Simulation summary

ZrPd9Ga2 (space group P4/mmm); r²SCAN; real part ε1 of the complex permittivity for 633 nm light: 7.6; imaginary permittivity ε″ at 633 nm: 35
monoclinic Ta4Nb3Au2 (space group #12); r²SCAN; real part ε1 of the complex permittivity for 633 nm light: -5.0; imaginary permittivity ε″ at 633 nm: 26
orthorhombic Sr2IrCuGa4 (space group #38); r²SCAN; real part ε1 of the complex permittivity for 633 nm light: -7.9; imaginary permittivity ε″ at 633 nm: 12
trigonal BaLaPd2Zn2 (space group #164); r²SCAN; real part ε1 of the complex permittivity for 633 nm light: -8.1; imaginary permittivity ε″ at 633 nm: 11
trigonal MnCoZn (space group #156); r²SCAN; real part ε1 of the complex permittivity for 633 nm light: -1.7; imaginary permittivity ε″ at 633 nm: 18
orthorhombic TaV6Mo5 (space group #65); r²SCAN; real part ε1 of the complex permittivity for 633 nm light: -0.28; imaginary permittivity ε″ at 633 nm: 28
Ti3PdO (space group I4/mcm); r²SCAN; real part ε1 of the complex permittivity for 633 nm light: -0.32; imaginary permittivity ε″ at 633 nm: 17
BaRh2 (space group Fd-3m); r²SCAN; real part ε1 of the complex permittivity for 633 nm light: -3.6; imaginary permittivity ε″ at 633 nm: 23
LaRh2Bi2 (space group P21/m); r²SCAN; real part ε1 of the complex permittivity for 633 nm light: 0.48; imaginary permittivity ε″ at 633 nm: 14
Fe2P-type Mn2P (space group #189); r²SCAN; real part ε1 of the complex permittivity for 633 nm light: 0.37; imaginary permittivity ε″ at 633 nm: 21
hexagonal Mg5InSn3 (space group #193); r²SCAN; real part ε1 of the complex permittivity for 633 nm light: -27; imaginary permittivity ε″ at 633 nm: 29
La3BiTe2 (space group Cmmm); r2SCAN+rVV10; real part ε1 of the complex permittivity for 633 nm light: 5.3; imaginary permittivity ε″ at 633 nm: 5.9
tetragonal Ba2MgAu4Sb3 (space group #115); r2SCAN+rVV10; real part ε1 of the complex permittivity for 633 nm light: 4.8; imaginary permittivity ε″ at 633 nm: 20
rhombohedral Ti2SeS3 (space group #166); r2SCAN+rVV10; real part ε1 of the complex permittivity for 633 nm light: 3.1; imaginary permittivity ε″ at 633 nm: 16
tetragonal GaAl (space group #141); r²SCAN; real part ε1 of the complex permittivity for 633 nm light: -65; imaginary permittivity ε″ at 633 nm: 26
ZrNiAl-type ErAgSn; r²SCAN; real part ε1 of the complex permittivity for 633 nm light: 9.7; imaginary permittivity ε″ at 633 nm: 19